Computed values

## Hf2MoWO10 (Cm), Zr substituting for Hf (site 2 of 2), 1 in 4
r²SCAN results
lattice parameter a: 7.818 angstrom
lattice constant b: 7.540 angstrom
lattice parameter c: 7.117 angstrom
avg. dopant–NN distance (6 neighbors): 2.133 angstrom
volumetric strain based on volume per atom: 0.153 %

## monoclinic BiSbSe$_{2}$Te (C2/m, no. 12), 2D slab, 1L nanosheet
PBE+D3(BJ) results
average electron effective mass: 0.10 m_0

## monoclinic SiO$_{2}$ (silicon(IV) oxide) (P2$_{1}$, no. 4), (100)-oriented surface, 13.1 Å thick
PBE0@PBE results
theoretical band-gap energy: 4.23 eV
measured: bulk SiO2 (amorphous, fused silica): band gap 9.0 eV (298 K)

## orthorhombic Sn$_{2}$GeSi$_{7}$ (Imm2, no. 44), neutral Si vacancy (site 4 of 7), 30-atom supercell, elemental reference states
PET-MAD-S 1.6 (machine-learned potential) results
formation enthalpy: 2.20 eV